First-principles data

ruthenium metal (space group P63/mmc, no. 194), tin impurity atom on the (0001) facet, stepped (01-19), unreconstructed, step type: A (close-packed, square microfacet), step sequence: alternating A/B, avg. terrace width: 10.5 Å, Sn line density: 1 per 8.1 Å of step by r2SCAN+rVV10 on rescaled PBEsol geometries (remark: not checked against measurements) → binding energy to the step (from its best terrace site to its best step site, positive if it gathers at steps) 0.35 eV, change in the step energy per length (on moving the Sn from the terrace to the step) -43 meV/Å, log10 of the ratio of its best step site's occupancy to its best terrace site's (dilute Boltzmann estimate at 25 °C) 5.9, log10 of the ratio of its best step site's occupancy to its best terrace site's (dilute Boltzmann estimate at 200 °C) 3.7, log10 of the ratio of its best step site's occupancy to its best terrace site's (dilute Boltzmann estimate at 400 °C) 2.6
molybdenum (space group Im-3m, no. 229), ruthenium impurity atom on the (110) facet, Ru line density of one atom per 8.1 Å of ledge, unreconstructed vicinal (5 4 -1) face with ledges along [1-11] and terraces 11.5 Å across by r2SCAN+rVV10 on rescaled PBEsol geometries (remark: not checked against measurements) → binding energy to the step (from its best terrace site to its best step site, positive if it gathers at steps) 0.22 eV, change in the step energy per length (on moving the Ru from the terrace to the step) -27 meV/Å, log10 of the ratio of its best step site's occupancy to its best terrace site's (dilute Boltzmann estimate at 25 °C) 3.8, log10 of the ratio of its best step site's occupancy to its best terrace site's (dilute Boltzmann estimate at 200 °C) 2.4, log10 of the ratio of its best step site's occupancy to its best terrace site's (dilute Boltzmann estimate at 400 °C) 1.7
nickel (space group Fm-3m, no. 225), silver impurity atom on the (111) facet, stepped (557) without reconstruction, close-packed A step with fourfold microfacet, 12.0 Å terrace width, 7.3 Å of step per Ag by r2SCAN+rVV10 on rescaled PBEsol geometries (remark: not checked against measurements) → binding energy to the step (from its best terrace site to its best step site, positive if it gathers at steps) 0.43 eV, change in the step energy per length (on moving the Ag from the terrace to the step) -59 meV/Å, log10 of the ratio of its best step site's occupancy to its best terrace site's (dilute Boltzmann estimate at 25 °C) 7.3, log10 of the ratio of its best step site's occupancy to its best terrace site's (dilute Boltzmann estimate at 200 °C) 4.6, log10 of the ratio of its best step site's occupancy to its best terrace site's (dilute Boltzmann estimate at 400 °C) 3.3
Cu (space group Fm-3m), solute W on the (111) surface, unreconstructed, with the B step (close-packed, with a triangular microfacet), on the vicinal (332) surface with terraces 11.7 Å wide, one W per 7.6 Å of step by RPBE on rescaled PBEsol geometries (remark: not checked against measurements) → binding energy to the step (from its best terrace site to its best step site, positive if it gathers at steps) 0.55 eV, change in the step energy per length (on moving the W from the terrace to the step) -70 meV/Å, log10 of the ratio of its best step site's occupancy to its best terrace site's (dilute Boltzmann estimate at 25 °C) 9.3, log10 of the ratio of its best step site's occupancy to its best terrace site's (dilute Boltzmann estimate at 200 °C) 5.9, log10 of the ratio of its best step site's occupancy to its best terrace site's (dilute Boltzmann estimate at 400 °C) 4.1
rhodium metal (space group Fm-3m, no. 225), nickel impurity atom on the (111) facet, close-packed B step (triangular riser) of the non-reconstructed (332) vicinal face, 12.3 Å terrace width, Ni line density 1 per 8.0 Å of step by RPBE on rescaled PBEsol geometries (remark: not checked against measurements) → binding energy to the step (from its best terrace site to its best step site, positive if it gathers at steps) 0.11 eV, change in the step energy per length (on moving the Ni from the terrace to the step) -13 meV/Å, log10 of the ratio of its best step site's occupancy to its best terrace site's (dilute Boltzmann estimate at 25 °C) 1.8, log10 of the ratio of its best step site's occupancy to its best terrace site's (dilute Boltzmann estimate at 200 °C) 1.2, log10 of the ratio of its best step site's occupancy to its best terrace site's (dilute Boltzmann estimate at 400 °C) 0.8
palladium (space group Fm-3m, no. 225), indium impurity atom on the (111) facet, close-packed B step (triangular riser) of the non-reconstructed (332) vicinal face, 12.7 Å terrace width, In line density 1 per 8.2 Å of step by RPBE on rescaled PBEsol geometries (remark: not checked against measurements; the binding is too near zero to tell its sign) → binding energy to the step (from its best terrace site to its best step site, positive if it gathers at steps) 0.05 eV, change in the step energy per length (on moving the In from the terrace to the step) -5 meV/Å, log10 of the ratio of its best step site's occupancy to its best terrace site's (dilute Boltzmann estimate at 25 °C) 0.8, log10 of the ratio of its best step site's occupancy to its best terrace site's (dilute Boltzmann estimate at 200 °C) 0.5, log10 of the ratio of its best step site's occupancy to its best terrace site's (dilute Boltzmann estimate at 400 °C) 0.3
elemental silver (space group Fm-3m, no. 225), atomic S_ads on the (111) face, stepped (557) without reconstruction, close-packed A step with fourfold microfacet, 14.1 Å terrace width, 8.6 Å of step per S by RPBE on rescaled PBEsol geometries (remark: not checked against measurements; sensitive to the k-mesh) → binding energy to the step (from its best terrace site to its best step site, positive if it gathers at steps) 0.16 eV, change in the step energy per length (on moving the S from the terrace to the step) -18 meV/Å, log10 of the ratio of its best step site's occupancy to its best terrace site's (dilute Boltzmann estimate at 25 °C) 2.8, log10 of the ratio of its best step site's occupancy to its best terrace site's (dilute Boltzmann estimate at 200 °C) 1.7, log10 of the ratio of its best step site's occupancy to its best terrace site's (dilute Boltzmann estimate at 400 °C) 1.2